DFT results

monoclinic Pd8SbTe2 (space group C2/m) by DFT-r2SCAN → bulk resistivity times mean free path along the axis where the product is largest 28.2 ×10⁻¹⁶ Ω m²